compound; case; theory; remark; result
amorphous InGaZnO4 (cooled at 3 K/ps); "In atom (bonded to 5 O; 3.94 Å from the defect) at interstitial H (charge -1; as H on metal; nearest metals Zn at 1.5 Å, Ga at 2.5 Å, Ga at 2.7 Å, In at 2.9 Å and Ga at 3.0 Å)"; LAK on r2SCAN geometries; "such values missed their lab check, which had only other elements; a learned potential made the glass; usually not the lowest form at this charge; includes a lasting rearrangement of the glass"; indium-115 quadrupolar coupling C_Q 262 MHz
amorphous In-Zn-O with In:Zn = 1:2; "In atom (bonded to 5 O; 3.84 Å from the defect) at an O vacancy (charge 0; the missing O was bonded to 2 In and 3 Zn; nearest metals Zn at 2.0 Å, In at 2.0 Å, Zn at 2.1 Å, In at 2.2 Å and Zn at 2.5 Å)"; LAK on r2SCAN geometries; "such values missed their lab check, which had only other elements; a learned potential made the glass; it may ionize in a larger cell"; indium-115 quadrupolar coupling C_Q -142 MHz
amorphous phase of In-Ga-Zn-O with 2:1:2 cation stoichiometry; "In atom (bonded to 6 O; 3.49 Å from the defect) at an O vacancy (charge +2; the missing O was bonded to 1 Ga and 3 Zn; nearest metals Ga at 2.1 Å, Zn at 2.2 Å, Zn at 2.3 Å, Zn at 2.7 Å and Zn at 3.2 Å)"; DFT (r2SCAN); "such values missed their lab check, which had only other elements; a learned potential made the glass; includes a lasting rearrangement of the glass"; "indium-115 quadrupolar coupling C_Q 152 MHz; quadrupole asymmetry parameter η 0.57"
amorphous phase of In-Ga-Zn-O with 1:3:6 cation stoichiometry; "In atom (bonded to 5 O; to 6 O without the defect; 2.12 Å from the defect) at an O vacancy (charge +2; the missing O was bonded to 1 In and 2 Zn; nearest metals In at 2.1 Å, Zn at 2.3 Å, Zn at 3.0 Å, Ga at 3.3 Å and Zn at 3.4 Å)"; LAK on r2SCAN geometries; "such values missed their lab check, which had only other elements; a learned potential made the glass"; indium-115 quadrupolar coupling C_Q -350 MHz
amorphous In2O3; In atom (bonded to 7 O at 2.18 to 2.42 Å), pristine, quenched model 1; HSE06 on r2SCAN geometries; "such values missed their lab check, which had only other elements; a learned potential made the glass"; indium-115 quadrupolar coupling C_Q -151 MHz
amorphous In-Ga-Zn oxide (In:Ga:Zn = 2:1:3); In atom (bonded to 6 O at 2.10 to 2.30 Å), defect-free, quenched sample 1; LAK on r2SCAN geometries; "such values missed their lab check, which had only other elements; a learned potential made the glass"; indium-115 quadrupolar coupling C_Q -216 MHz
amorphous In-Ga-Zn oxide (In:Ga:Zn = 1:1:2); "In atom (bonded to 6 O; 3.71 Å from the defect) at interstitial H (charge -1; as H on metal; nearest metals Zn at 1.7 Å, Zn at 1.9 Å, In at 2.2 Å, Zn at 2.7 Å and Ga at 3.5 Å)"; DFT (r2SCAN); "such values missed their lab check, which had only other elements; a learned potential made the glass; usually not the lowest form at this charge"; "indium-115 quadrupolar coupling C_Q 189 MHz; quadrupole asymmetry parameter η 0.49"
amorphous phase of In-Ga-Zn-O with 4:1:1 cation stoichiometry; "In atom (bonded to 6 O; 3.10 Å from the defect) at interstitial H (charge +1; as a hydroxyl; nearest metals In at 2.5 Å, In at 2.6 Å, In at 2.8 Å, Ga at 3.1 Å and In at 3.1 Å)"; DFT (r2SCAN); "such values missed their lab check, which had only other elements; a learned potential made the glass"; "indium-115 quadrupolar coupling C_Q -141 MHz; quadrupole asymmetry parameter η 0.28"